DFT results

fluorinated bixbyite Y2O3(111), with 9.3 F per nm², surface Y atom (bonded to 4 O and 3 F; 1.3 Å below the surface's top heavy atom; one of 8 alike)
functional: HSE06 ΔSCF on r2SCAN+rVV10 geometries
remark: its lab check passed, but had no case like this; one of several forms of this termination; its calibration, in a metal, may not carry over; less sure for a transition metal in a compound
Y 3d5/2 core-electron binding energy (CEBE) relative to vacuum after calibration to a single measured line: 162.02 eV